{"compound": "MgHg₃CdTe₅", "space_group": "R3m, #160", "method": "MACE-MPA-0+D3(BJ) (machine-learned potential)", "formation energy [eV/atom]": -0.28}
{"compound": "Ag₂BeGeS₄", "space_group": "I4̄, #82", "method": "r2SCAN", "calculated smallest direct gap [eV]": 1.943}
{"compound": "AlZn₇", "space_group": "Fm3̄m, #225", "method": "WC", "density of states within about 0.2 eV of the Fermi level [states/eV per atom]": 0.278}
{"compound": "Pb4SnS3Se2", "space_group": "I4/mmm", "method": "PBEsol", "formation energy [eV/atom]": -0.51}
{"compound": "CuBaTe₂", "space_group": "P4/nmm, #129", "system": "(001) plane strained biaxially by -0.5%", "method": "r2SCAN", "calculated band gap [eV]": 0.00}
{"compound": "FeNi5", "space_group": "P-62m", "method": "MS-B86bl", "magnetic moment [μB/atom]": 1.04}
{"compound": "Li2MnSnSe4", "space_group": "I-4", "system": "+3% biaxial strain in the (110) plane", "method": "PBEsol", "volume [Å³/atom]": 25.6}
{"compound": "Ir₂Au₃PtFe₂", "space_group": "Pmmm, #47", "method": "PBEsol+DMFT", "largest lasting moment of a d shell in the paramagnet [μB]": 2.779, "largest instantaneous moment of a d shell [μB]": 2.942}
{"compound": "Pb4Sn2Se5Te", "space_group": "P3m1", "method": "HSE06", "volume [Å³/atom]": 29.5}
{"compound": "Cu₅Ir", "space_group": "Cmmm, #65", "system": "same cell size and shape as IrNi₅", "method": "PBEsol", "density of states within about 0.2 eV of the Fermi level [states/eV per atom]": 0.489}
{"compound": "CuV", "space_group": "P4/mmm, #123", "system": "same cell size and shape as VPt", "method": "LDA (VWN)", "density of states within about 0.2 eV of the Fermi level [states/eV per atom]": 1.374, "mean Fermi velocity [10⁵ m/s]": 3.174}
{"compound": "GaIn₃TeSe₃", "space_group": "R3m, #160", "system": "uniaxial strain ε = -1.6% along [112̄0]", "method": "HSE06+D3", "calculated smallest direct gap [eV]": 0.877, "energy relative to the unstrained cell [meV/atom]": 1.556, "uniaxial stress, positive in tension [GPa]": -0.996}
{"compound": "Cu₅NiRh₄", "space_group": "P3m1, #156", "system": "(0001) plane strained biaxially by -1%", "method": "PET-OMat-S (machine-learned potential)", "energy relative to the unstrained cell [meV/atom]": 3.183, "mean in-plane stress, positive in tension [GPa]": -4.066}
{"compound": "Pt8Cd", "space_group": "I4/mmm", "method": "GFN1-xTB (tight binding)", "volume [Å³/atom]": 16.9}
{"compound": "AuCaSb", "space_group": "P6₃mc, #186", "system": "(101̄0) plane strained biaxially by +0.8%", "method": "PBEsol", "calculated band gap [eV]": 0.00}
{"compound": "HgPbBaO₂I₂", "space_group": "Cm, #8", "method": "r2SCAN", "transverse speed of sound in a polycrystal [km/s]": 1.410, "elastic Debye temperature [K]": 154.0}
{"compound": "Pt₂Hf₃Mg", "space_group": "P4/mmm, #123", "method": "optB88-vdW", "volume [Å³/atom]": 19.0}
{"compound": "KMn4As3", "space_group": "P4/mmm", "method": "PET-OMat-S (machine-learned potential)", "remark": "doubtful: it relaxed to a cell whose proportions differ from the given one's by over 8%", "shear modulus (Hill average) [GPa]": 25.33, "Young's modulus (Hill average) [GPa]": 63.13, "elastic constant C11 [GPa]": 90.77, "elastic constant C12 [GPa]": 22.25, "elastic constant C13 [GPa]": 29.48, "elastic constant C33 [GPa]": 45.87}
{"compound": "Cu3Bi3Te5Se", "space_group": "Cm", "method": "r2SCAN", "remark": "doubtful: two programs disagree under PBEsol", "lattice constant a [Å]": 7.535, "lattice constant b [Å]": 12.55}
{"compound": "Bi₉Se₄S₂", "space_group": "P1̄, #2", "method": "r2SCAN", "density of states within about 0.4 eV of the Fermi level [states/eV per atom]": 0.368}
{"compound": "CaLa2Zn6", "space_group": "P6/mmm", "system": "-1.5% uniaxial strain along [0001]", "method": "mBEEF", "calculated band gap [eV]": 0.00}
{"compound": "BaPbTi2O6", "space_group": "Amm2", "method": "SevenNet-l3i5 (machine-learned potential)", "remark": "doubtful: it relaxed to a cell whose proportions differ from the given one's by over 8%", "formation energy [eV/atom]": -2.70}
{"compound": "antiperovskite InLa₃N", "space_group": "Pm3̄m, #221", "system": "+4.5% biaxial (001) strain at constant perpendicular cell length", "method": "r2SCAN", "density of states within about 0.2 eV of the Fermi level [states/eV per atom]": 0.462, "energy relative to the unstrained cell [meV/atom]": 50.90, "mean in-plane stress, positive in tension [GPa]": 6.091}
{"compound": "AlCo3", "space_group": "Pm-3m", "system": "spins parallel", "method": "WC", "density of states within about 0.2 eV of the Fermi level [states/eV per atom]": 1.579, "mean Fermi velocity [10⁵ m/s]": 1.578, "spin polarisation near the Fermi level [%]": -77.76, "largest spin moment on one atom [μB]": 1.312}